Simulation summary

1. monoclinic potassium mercury telluride (K2HgTe2) (C2/m, no. 12), (010) face, 10.6 Å film: HISS (remark: doubtful: it includes the strain energy of another functional's geometry) surface energy σ 0.11 J m-2